[DFT (r2SCAN)] NiAcO3 in Pm-3m: average volume per atom = 11.8 Å3/atom